First-principles data

According to HSE06, SrSnS₂ [P4/mmm] has a calculated band gap E_g of 0.3 eV.